Q: What does SevenNet-0 (machine-learned potential) give for FeNi7 [Fm-3m]?
A: The volume is 10.8 Å³ per atom.

Task: estimate the MACE-MPA-0 (machine-learned potential) result for ScZrZn2 [Fm-3m].
Answer: volume 18.4 Å³ per atom